DFT results

Calculations on the gas-phase reaction BH3 + NH3 → BH2(NH2) + H2 with ωB97M(2)//PBE0-D3(BJ) (remark: not checked against measurements) yield a reaction enthalpy at 298 K of -138.7 kJ mol⁻¹. With ωB97M(2)//PBE0-D3(BJ), we obtain for the gas-phase reaction CH3C(CH3)2CH3 → CH3C(CH2)(CH3)CH3 + H (remark: not checked against measurements) a reaction enthalpy at 298 K of 431.3 kJ mol⁻¹. With PBE0-D3(BJ)//ωB97X-D3(BJ), we obtain for the gas-phase ligand exchange NbH3Cp2 + Al(CH3)3 → NbH2(CH3)Cp2 + AlH(CH3)2 (remark: not checked against measurements) an enthalpy of reaction at 298 K of 77.3 kJ mol⁻¹. With CCSD(T)//ωB97X-D3(BJ), we obtain for gas-phase NH₃ activation by MoBr₄ through oxidative addition to yield MoH(NH₂)Br₄ (remark: the same calculation in ωB97M-V missed its lab check on transition metals' reaction enthalpies) an enthalpy of reaction at 298 K of 85.4 kJ mol⁻¹. Calculations on gas-phase N₂H₄ activation by RhCl(CO) through oxidative addition to yield Rh(NH₂)₂Cl(CO) with PW6B95-D3(BJ)//ωB97X-D3(BJ) (remark: the same calculation in ωB97M-V missed its lab check on transition metals' reaction enthalpies) yield an enthalpy of reaction at 298 K of -164.9 kJ mol⁻¹. With rev-vdW-DF2//PBE0-D3(BJ), we obtain for the gas-phase reaction Ru(PF3)5 → Ru(PF3)4 + PF3 (remark: the same calculation in ωB97M-V missed its lab check) a reaction enthalpy at 298 K of 152.1 kJ mol⁻¹. With RPBE//PBE0-D3(BJ), we obtain for the gas-phase reaction Ir(EtCp)(cod) → Ir(EtCp) + cod (cod: 1,5-cyclooctadiene) (remark: not checked against measurements) a reaction enthalpy at 298 K of 398.9 kJ mol⁻¹. With ωB97M-V//PBE0-D3(BJ), we obtain for the gas-phase reaction RhH(PF3)4 → Rh(PF3)4 + H (remark: not checked against measurements) a reaction enthalpy at 298 K of 321.2 kJ mol⁻¹.